Calculated properties

At the level of a mean-field microkinetic model on r2SCAN+rVV10//rev-vdW-DF2 (worse than guessing on published processes), thermal ALD of ScSi on Sc/Si-terminated ScSi(010) (axes c < a < b) from Sc(acac)3, then SiH2Cl2 (doses: 10 Pa for 2 s then 100 Pa for 10 s, with 5 s purges, acac: acetylacetonate) (remark: this model missed its lab check; the model has no silicide that is richer in Si; the precursor already loosens a ligand as it lands; the model has no sink for the precursor's carbon, so any that stays limits growth; no growth of ScSi, with solid SiC favoured; that may be false, as this functional puts deposition too far uphill) shows a net growth per cycle (GPC) of Sc at 100 °C of 0.00 atoms/nm², a net growth per cycle (GPC) of Sc at 200 °C of 0.00 atoms/nm², a net growth per cycle (GPC) of Sc at 300 °C of 0.00 atoms/nm² and a net growth per cycle (GPC) of Sc at 400 °C of 0.00 atoms/nm².